Simulation summary

ordered MnSb0.25As0.75 [P-6m2]
functional: r2SCAN with spin-orbit coupling in second variation
orbital moment mL of the most magnetic atom calculated with r²SCAN: 0.021 μB

antiperovskite MgCo3C [Pm-3m]
functional: r2SCAN with spin-orbit coupling in second variation
orbital moment mL of the most magnetic atom calculated with r²SCAN: 0.049 μB

BaMgMnBi2 [P3m1]
functional: r2SCAN with spin-orbit coupling in second variation
orbital moment mL of the most magnetic atom calculated with r²SCAN: 0.060 μB

LiRuO3 [R-3]
functional: r2SCAN with spin-orbit coupling in second variation
orbital moment mL of the most magnetic atom calculated with r²SCAN: -0.014 μB

antiperovskite Fe2Ni2N [P4/mmm]
functional: r2SCAN with spin-orbit coupling in second variation
orbital moment mL of the most magnetic atom calculated with r²SCAN: 0.049 μB

Ba2MnPoO6 [Fm-3m]
functional: r2SCAN with spin-orbit coupling in second variation
orbital moment mL of the most magnetic atom calculated with r²SCAN: -0.021 μB

FeReF7 [Cm]
functional: r2SCAN with spin-orbit coupling in second variation
orbital moment mL of the most magnetic atom calculated with r²SCAN: 0.025 μB

LaMnSi [P4/nmm]
functional: r2SCAN with spin-orbit coupling in second variation
orbital moment mL of the most magnetic atom calculated with r²SCAN: -0.005 μB

C15 TaCo2
functional: r2SCAN with spin-orbit coupling in second variation
orbital moment mL of the most magnetic atom calculated with r²SCAN: 0.099 μB